DFT results

Formula  Symmetry  System  Functional  Remark  Result
Zr2Zn3Al  No. 25  -  r²SCAN  without LO-TO splitting  highest optical phonon frequency at Γ 352 1/cm
HfZr2SiO8  No. 111  -  RS-DDH  -  theoretical minimum vertical band gap 6.022 eV
HfSeTe  No. 156  +3% biaxial strain in the (0001) plane  r2SCAN+D3(BJ)  -  out-of-plane strain normal to (0001) -1.445 %
V5Si  No. 65  at 1.5 GPa  PET-OMAD-S (machine-learned potential)  -  lowest zone-center optical phonon frequency (negative if imaginary) 161.5 1/cm
AgZrPO5  No. 15  -  GGA-PBEsol  -  theoretical minimum vertical band gap 2.974 eV
Ti2Hf5C7  No. 160  -  GGA-PBEsol  -  Voigt–Reuss–Hill shear modulus 38.96 GPa; VRH-averaged elastic modulus E 108.2 GPa; elastic tensor component C11 225.6 GPa; elastic tensor component C12 165.6 GPa; elastic tensor component C13 133.9 GPa
MgHfNiZn  No. 216  -  GGA-PBEsol  -  bulk modulus K 117 GPa
Tl2CaGeS4  No. 121  -  GW (G₀W₀@HSE06)  -  theoretical minimum vertical band gap 2.162 eV
Al2GaAs3  No. 146  -  PET-OMAD-S (machine-learned potential)  -  lowest zone-center optical phonon frequency (negative if imaginary) 57.59 1/cm
ordered In0.6Al0.4As0.2Sb0.8  No. 160  +2% biaxial strain in the (10-10) plane  r²SCAN  -  volume 32 Å^3/atom
B2 PdAl  Pm-3m  -  r²SCAN  -  volume 14 Å^3/atom
PbSiGe2  Pmm2  -  GAM  -  lowest zone-center optical phonon frequency (negative if imaginary) 63.16 1/cm
NaGeP  No. 160  -  MS1  -  hole effective mass (harmonic mean over directions) 0.492 m₀
L12 Ni3Ge  No. 221  -  PBEsol+SOC  -  N(E) within ~0.4 eV of E_F 0.694 states/eV per atom
Y4N3  No. 221  -  PET-MAD-S 1.6 (machine-learned potential)  -  volume 17 Å^3/atom
gamma-CuTi-type TiAg  -  +1.6% uniaxial strain along [110]  r²SCAN  without LO-TO splitting  highest optical phonon frequency at Γ 300 1/cm